Computed values

We ran RPBE on V24Si24SbAs22Te(001) (P4mm, no. 99) (remark: on the As side of (001), O next to V, H to As) and found that its barrier to splitting gaseous H2O in RPBE is 1.31 eV, its transition-state energy for splitting H2O in RPBE is 1.31 eV and its energy of H2O's fragments side by side in RPBE is 0.98 eV.